DFT results

1. monoclinic Co2Ni5Pt2(100) slab in C2/m, monoclinic, 10.2 Å film: DFT (PBEsol) workfunction 4.64 eV
2. monoclinic Al4Pt2Ru in C2/m, monoclinic: DFT (PBEsol) volume 15.0 Å³/atom
3. ZrNb4TaGe4 in P4/m: DFT (PBEsol) ΔH_f -0.55 eV per atom
4. triclinic Al2CdS3Se in P1, triclinic, point defect S_Se^0, 35-atom cell, from the pure elements: HSE06 hybrid DFT (remark: doubtful: it includes the strain energy of another functional's geometry) formation energy -0.30 eV
5. tetragonal AgBr6Fr2Lu in I4/mmm, tetragonal, point defect I_Br, 1 in 18: r2SCAN meta-GGA ΔE_sub 0.65 eV
6. tetragonal CGe3Si4 in I-42m, tetragonal, point defect B_C, 1 in 8: MS0 (remark: doubtful: it includes the strain energy of another functional's geometry) ΔE_sub 0.11 eV
7. rhombohedral ordered Hf0.5Ti0.5N in R-3m, rhombohedral, point defect Ti_Hf^0, 28-atom cell, from the pure elements: HSE06 hybrid DFT (remark: doubtful: it includes the strain energy of another functional's geometry) formation energy -0.09 eV
8. orthorhombic AsBaNiPV in C222_1, orthorhombic: PET-OMat-S (machine-learned potential) volume 20.5 Å³/atom
9. B19 NbPt(100) slab, 4.6 Å film: GAM (remark: doubtful: it includes the strain energy of another functional's geometry) surface energy 2.15 J/m2
10. monoclinic Ag4In5 in C2/m, monoclinic, point defect Pb_In (10-fold site), 1 in 15: DFT (PBEsol) ΔE_sub 0.13 eV
11. trigonal CsF6FeGa in P312, trigonal: DFT (PBEsol) net magnetic moment μ 0.44 μB/atom
12. trigonal PtS4Sn in P-3m1, trigonal, point defect V_S^0 (site 1 of 4), 36-atom cell: HSE06+D3(BJ) calculated maximum bandgap in the neighbourhood of the Fermi energy 1.307 eV, calculated gap between the highest occupied and lowest unoccupied levels 1.307 eV
13. monoclinic Br2Se2Zr in C2/m, monoclinic: r2SCAN+rVV10 calculated maximum bandgap in the neighbourhood of the Fermi energy 1.347 eV, calculated gap between the highest occupied and lowest unoccupied levels 1.347 eV
14. orthorhombic cadmium orthosilicate(001) slab in Fddd, orthorhombic, 8.9 Å film: DFT (PBEsol) electron affinity 5.44 eV
15. Sn3GeSe4 in P2/c, (110) surface, 10.5 Å film: WC calculated band gap 0.45 eV
16. L21 AlCo2Ta, point defect Sr_Ta, 1 in 8: r2SCAN meta-GGA lattice parameter a 5.971 angstrom, average bond length at the dopant site (8 nearest neighbors) 2.747 angstrom, relative variation of the volume per atom 2.572 %